DFT results

Compound & Space group & Method & Result \\
\hline
K2Ag2GeBr6 & C2/m & r2SCAN+rVV10 shifted to the HSE06 gap & n$_∞$ 2.06; high-frequency dielectric constant 4.23; optical constant n at 589 nm 2.18; Δn(λ → ∞) 0.101; birefringence at 589 nm 0.123; Abbe number V$_d$ 9.2 \\
C$_8$H$_6$ClNO$_2$ & #19 & r2SCAN+rVV10 shifted to the HSE06 gap & n$_∞$ 1.82; high-frequency dielectric constant 3.31; optical constant n at 589 nm 1.87; Δn(λ → ∞) 0.159; birefringence at 589 nm 0.169; Abbe number V$_d$ 20 \\
C2 I1 K1 N2 & #12 & r2SCAN+rVV10 shifted to the HSE06 gap & n$_∞$ 1.73; high-frequency dielectric constant 2.99; optical constant n at 589 nm 1.76; Δn(λ → ∞) 0.553; birefringence at 589 nm 0.601; Abbe number V$_d$ 30 \\
Ca1 N2 Sn2 & #166 & r2SCAN+rVV10 shifted to the HSE06 gap & n$_∞$ 2.89; high-frequency dielectric constant 8.34; optical constant n at 589 nm 3.38; Δn(λ → ∞) 0.380; birefringence at 589 nm 0.537; direct-transition absorption onset at α = 1 × 10⁴ cm⁻¹ 2.15 eV \\
CuTaF6 & R-3 & r2SCAN shifted to the HSE06 gap & n$_∞$ 1.79; high-frequency dielectric constant 3.22; optical constant n at 589 nm 2.00; Δn(λ → ∞) 0.064; birefringence at 589 nm 0.101; Abbe number V$_d$ 2.9 \\
C14H10FN3O & P-1 & r2SCAN+rVV10 shifted to the HSE06 gap & n$_∞$ 1.98; high-frequency dielectric constant 3.91; optical constant n at 589 nm 2.24; Δn(λ → ∞) 0.885; birefringence at 589 nm 1.401; direct-transition absorption onset at α = 1 × 10⁴ cm⁻¹ 2.50 eV \\
β-Li$_3$TiF$_6$ & - & r2SCAN+U shifted to the HSE06 gap & n$_∞$ 1.45; high-frequency dielectric constant 2.11; optical constant n at 589 nm 1.46; Δn(λ → ∞) 0.025; birefringence at 589 nm 0.027; Abbe number V$_d$ 77 \\
half-Heusler HfCoSb & #216 & r2SCAN shifted to the HSE06 gap & n$_∞$ 3.86; high-frequency dielectric constant 14.9; optical constant n at 589 nm 4.69; direct-transition absorption onset at α = 1 × 10⁴ cm⁻¹ 2.50 eV; calculated optical absorption onset relative to E$_g$ 1.03 eV; direct-transition absorption onset at α = 10 × 10⁴ cm⁻¹ 2.56 eV \\